Simulation summary

Si3C (space group R3m); DFT (PBE); DOS near EF (about ±0.2 eV): 0.189 states/eV per atom; average vF: 6.493 10⁵ m/s